Simulation summary

Crystal  Case  Method  Remark  Cr-C distance (center to ligand) [Å]  Cr-O distance (center to ligand) [Å]  Smallest C-Cr-C angle [degrees]  Largest C-Cr-C angle [degrees]  Smallest C-Cr-O angle [degrees]  Largest C-Cr-O angle [degrees]
gaseous Cr(CO)4(OH2)⁺  quartet, cation of: aquatetracarbonylchromium  ωB97X-D3(BJ)  a ground state's spin is unsure  2.034  2.216  89  164  98  99